Simulation summary

PBEsol+SOC gives CoMn3 [P4/nmm] (remark: doubtful: the run may have ended in a false, metastable or unconverged electronic or spin state) a density of states within about 0.2 eV of the Fermi level of 1.462 states/eV per atom and a largest spin moment on one atom of 0.003 μB.

rVV10 predicts that NbSnPtTe6 [R3] (remark: doubtful) has a density of states within about 0.2 eV of the Fermi level of 0.532 states/eV per atom.

r²SCAN gives IrV8 [I4/mmm] a density of states within about 0.2 eV of the Fermi level of 1.076 states/eV per atom.

rMS-RPBEl predicts that NbPbS3 [Pm-3m] has a density of states within about 0.2 eV of the Fermi level of 0.378 states/eV per atom.